First-principles data

An O atom (neighbours Zn at 1.89 Å (which has 4 O), In at 2.03 Å (4 O), In at 2.06 Å (6 O); 3.86 Å from the defect) at an O vacancy (charge +1; the missing O was bonded to 1 In, 1 Ga and 1 Zn; nearest metals In at 2.1 Å, Ga at 2.2 Å, Zn at 2.4 Å, Zn at 3.2 Å and Ga at 3.2 Å) in a-In–Ga–Zn–O with cation ratio In:Ga:Zn = 1:3:6 was studied in LAK on r2SCAN geometries (remark: a learned potential made the glass; it may ionize in a larger cell; this form is never the stable one in HSE06), where its net s spin on the atom (in its PAW sphere) equals 0.004 electrons and its net p spin on the atom (in its PAW sphere) equals 0.038 electrons.
An In atom (neighbours O at 2.09, 2.11, 2.13, 2.16 and 2.19 Å; nearest metal Zn at 3.03 Å; 4.77 Å from the defect) at an O vacancy (charge +1; the missing O was bonded to 2 Ga and 1 Zn; nearest metals Ga at 1.7 Å, Zn at 2.0 Å, Ga at 2.3 Å, Zn at 3.0 Å and In at 3.1 Å) in a-In–Ga–Zn–O with cation ratio In:Ga:Zn = 2:1:2 was studied in HSE06 on r2SCAN geometries (remark: a learned potential made the glass; it may ionize in a larger cell; this form is never the stable one in HSE06), where its net s spin on the atom (in its PAW sphere) equals 0.007 electrons, its net p spin on the atom (in its PAW sphere) equals 0.003 electrons and its net d spin on the atom (in its PAW sphere) equals 0.001 electrons.
Within LAK on r2SCAN geometries, an In atom (neighbours O at 2.08, 2.15, 2.25 and 2.30 Å; nearest metal Zn at 2.91 Å; 3.59 Å from the defect) with the most spin in its sphere at an O vacancy holding one H (charge 0; as H on metal; the missing O was bonded to 2 In and 1 Ga; nearest metals Ga at 1.7 Å, In at 2.6 Å, Ga at 2.9 Å, Zn at 3.2 Å and Ga at 3.5 Å) in a-InGaZnO4 at a low density of 5.53 g/cm³ (remark: a learned potential made the glass; it may ionize in a larger cell; this form is never the stable one in HSE06) is found to have a net s spin on the atom (in its PAW sphere) of 0.161 electrons, a net p spin on the atom (in its PAW sphere) of 0.054 electrons and a net d spin on the atom (in its PAW sphere) of -0.006 electrons.
A Ga atom (neighbours O at 1.81, 1.84, 1.89 and 1.95 Å; nearest metal Zn at 2.79 Å; 4.02 Å from the defect) at an O vacancy holding one H (charge 0; as H on metal; the missing O was bonded to 1 Ga and 2 Zn; nearest metals Ga at 1.8 Å, Zn at 1.9 Å, Zn at 2.1 Å, Zn at 3.0 Å and Ga at 3.4 Å) in a-Ga-Zn-O (cation ratio Ga:Zn = 1:2) was studied in DFT-r2SCAN (remark: a learned potential made the glass; this form is never the stable one in HSE06), where its net s spin on the atom (in its PAW sphere) equals -0.001 electrons, its net p spin on the atom (in its PAW sphere) equals -0.002 electrons and its net d spin on the atom (in its PAW sphere) equals 0.001 electrons.
Within DFT-r2SCAN, an O atom (neighbours Zn at 1.90 Å (which has 4 O), In at 2.06 Å (5 O), In at 2.10 Å (5 O); H at 2.24 Å; 2.24 Å from the defect) at interstitial H (charge 0; as H on metal; nearest metals Zn at 2.2 Å, In at 2.5 Å, In at 2.6 Å, In at 2.9 Å and Zn at 3.0 Å) in amorphous In-Zn oxide (In:Zn = 1:2) (remark: a learned potential made the glass; the structure isn't a minimum in HSE06; this form is never the stable one in HSE06) is found to have a net s spin on the atom (in its PAW sphere) of 0.007 electrons and a net p spin on the atom (in its PAW sphere) of 0.072 electrons.
A Zn atom (neighbours O at 1.92, 1.94 and 1.99 Å; H at 1.79 Å; nearest metal Ga at 3.06 Å; 1.79 Å from the defect) at interstitial H (charge 0; as H on metal; nearest metals Zn at 1.7 Å, Zn at 1.8 Å, Ga at 2.9 Å, In at 3.0 Å and Zn at 3.1 Å) in amorphous In-Ga-Zn oxide (In:Ga:Zn = 5:1:6) was studied in LAK on r2SCAN geometries (remark: a learned potential made the glass; the structure isn't a minimum in HSE06; this form is never the stable one in HSE06), where its net s spin on the atom (in its PAW sphere) equals -0.009 electrons, its net p spin on the atom (in its PAW sphere) equals 0.007 electrons and its net d spin on the atom (in its PAW sphere) equals 0.052 electrons.
Within LAK on r2SCAN geometries, an O atom (neighbours Ga at 1.83 Å (which has 4 O), Ga at 2.05 Å (6 O), Ga at 2.08 Å (4 O), Ga at 2.14 Å (5 O); 2.99 Å from the defect) at an O vacancy (charge +1; the missing O was bonded to 3 Ga; nearest metals Ga at 1.9 Å, Ga at 2.3 Å, Ga at 2.9 Å, Ga at 3.2 Å and Ga at 3.5 Å) in amorphous Ga2O3 (remark: a learned potential made the glass; this form is never the stable one in HSE06) is found to have a net s spin on the atom (in its PAW sphere) of 0.007 electrons and a net p spin on the atom (in its PAW sphere) of 0.048 electrons.
Within LAK on r2SCAN geometries, an In atom (neighbours O at 2.03, 2.10, 2.13, 2.23 and 2.31 Å; nearest metal Ga at 2.86 Å; 4.9 Å from the defect) at an O vacancy holding one H (charge 0; as H on metal; the missing O was bonded to 1 In and 2 Ga; nearest metals Ga at 1.9 Å, In at 2.1 Å, Ga at 2.6 Å, Zn at 2.7 Å and In at 3.3 Å) in a-In–Ga–Zn–O with cation ratio In:Ga:Zn = 1:2:1 (remark: a learned potential made the glass; this form is never the stable one in HSE06) is found to have a net s spin on the atom (in its PAW sphere) of 0.002 electrons, a net p spin on the atom (in its PAW sphere) of 0.003 electrons and a net d spin on the atom (in its PAW sphere) of 0.001 electrons.
An H atom (neighbours Zn at 1.69 Å (which has 4 O), In at 2.07 Å (5 O); nearest O at 2.32 and 2.45 Å) at interstitial H (charge 0; as H on metal; nearest metals Zn at 1.7 Å, In at 2.1 Å, Zn at 2.6 Å, In at 2.8 Å and In at 3.0 Å) in a-In–Ga–Zn–O with cation ratio In:Ga:Zn = 2:1:1 was studied in HSE06 on r2SCAN geometries (remark: a learned potential made the glass; the structure isn't a minimum in HSE06; this form is never the stable one in HSE06), where its net s spin on the atom (in its PAW sphere) equals 0.177 electrons.
An O atom (neighbours In at 2.14 Å (which has 4 O), In at 2.28 Å (6 O), In at 2.32 Å (5 O), In at 2.32 Å (6 O); 2.75 Å from the defect) at an O vacancy (charge +1; the missing O was bonded to 2 In and 2 Zn; nearest metals Zn at 2.0 Å, In at 2.1 Å, In at 2.3 Å, Zn at 2.5 Å and In at 3.2 Å) in a-In–Ga–Zn–O with cation ratio In:Ga:Zn = 1:1:2 was studied in LAK on r2SCAN geometries (remark: a learned potential made the glass; this form is never the stable one in HSE06), where its net s spin on the atom (in its PAW sphere) equals 0.006 electrons and its net p spin on the atom (in its PAW sphere) equals 0.043 electrons.
Within HSE06 on r2SCAN geometries, a Ga atom (neighbours O at 1.82, 1.94 and 1.98 Å; nearest metal Ga at 2.89 Å; 1.78 Å from the defect) with the most spin in its sphere at an O vacancy (charge +1; the missing O was bonded to 3 Ga; nearest metals Ga at 1.8 Å, Ga at 2.3 Å, Ga at 2.7 Å, Ga at 2.9 Å and Ga at 3.0 Å) in a-In-Ga-O (cation ratio In:Ga = 1:2) (remark: a learned potential made the glass; it may ionize in a larger cell; this form is never the stable one in HSE06) is found to have a net s spin on the atom (in its PAW sphere) of 0.170 electrons, a net p spin on the atom (in its PAW sphere) of 0.112 electrons and a net d spin on the atom (in its PAW sphere) of 0.005 electrons.
Within HSE06 on r2SCAN geometries, an In atom (neighbours O at 2.10, 2.12, 2.12, 2.17 and 2.19 Å; nearest metal Ga at 3.00 Å; 3.94 Å from the defect) at an O vacancy (charge +1; the missing O was bonded to 1 In, 1 Ga and 2 Zn; nearest metals Ga at 1.9 Å, Zn at 2.2 Å, Zn at 2.2 Å, In at 2.4 Å and In at 3.5 Å) in amorphous In-Ga-Zn oxide (In:Ga:Zn = 3:2:1) (remark: a learned potential made the glass; it may ionize in a larger cell; this form is never the stable one in HSE06) is found to have a net s spin on the atom (in its PAW sphere) of 0.004 electrons, a net p spin on the atom (in its PAW sphere) of 0.002 electrons and a net d spin on the atom (in its PAW sphere) of 0.001 electrons.
A Zn atom (neighbours O at 1.89, 1.90, 1.97 and 2.08 Å; nearest metal Ga at 2.80 Å; 2.67 Å from the defect) at interstitial H (charge 0; as H on metal; nearest metals Zn at 1.9 Å, Zn at 2.5 Å, Ga at 2.5 Å, Zn at 2.7 Å and Ga at 3.0 Å) in amorphous In-Ga-Zn oxide (In:Ga:Zn = 1:3:2) was studied in LAK on r2SCAN geometries (remark: a learned potential made the glass; the structure isn't a minimum in HSE06; this form is never the stable one in HSE06), where its net s spin on the atom (in its PAW sphere) equals -0.002 electrons, its net p spin on the atom (in its PAW sphere) equals -0.002 electrons and its net d spin on the atom (in its PAW sphere) equals 0.004 electrons.
Within DFT-r2SCAN, an O atom (neighbours Ga at 1.85 Å (which has 4 O), Zn at 2.05 Å (5 O), In at 2.24 Å (6 O); 3.04 Å from the defect) at an O vacancy (charge +1; the missing O was bonded to 1 In and 2 Ga; nearest metals Ga at 1.7 Å, In at 2.1 Å, Ga at 2.3 Å, Ga at 3.2 Å and Ga at 3.7 Å) in a-In–Ga–Zn–O with cation ratio In:Ga:Zn = 2:3:1 (remark: a learned potential made the glass; this form is never the stable one in HSE06) is found to have a net s spin on the atom (in its PAW sphere) of 0.006 electrons and a net p spin on the atom (in its PAW sphere) of 0.044 electrons.
Within HSE06 on r2SCAN geometries, a Ga atom (neighbours O at 1.85, 1.89 and 1.91 Å; nearest metal Ga at 3.04 Å; 1.89 Å from the defect) with the most spin in its sphere at an O vacancy (charge +1; the missing O was bonded to 2 Ga and 1 Zn; nearest metals Ga at 1.9 Å, Ga at 2.0 Å, Zn at 2.5 Å, Ga at 3.0 Å and Ga at 3.2 Å) in a-Ga-Zn-O (cation ratio Ga:Zn = 5:1) (remark: a learned potential made the glass; this form is never the stable one in HSE06) is found to have a net s spin on the atom (in its PAW sphere) of 0.104 electrons, a net p spin on the atom (in its PAW sphere) of 0.088 electrons and a net d spin on the atom (in its PAW sphere) of 0.018 electrons.
Within DFT-r2SCAN, an O atom (neighbours Zn at 1.91 Å (which has 4 O), Zn at 1.96 Å (4 O), Zn at 2.01 Å (4 O), Zn at 2.02 Å (4 O); 3.06 Å from the defect) at an O vacancy (charge +1; the missing O was bonded to 4 Zn; nearest metals Zn at 2.0 Å, Zn at 2.0 Å, Zn at 2.1 Å, Zn at 2.2 Å and Zn at 2.8 Å) in a-Ga-Zn-O (cation ratio Ga:Zn = 1:5) (remark: a learned potential made the glass; it may ionize in a larger cell; this form is never the stable one in HSE06) is found to have a net s spin on the atom (in its PAW sphere) of 0.006 electrons and a net p spin on the atom (in its PAW sphere) of 0.031 electrons.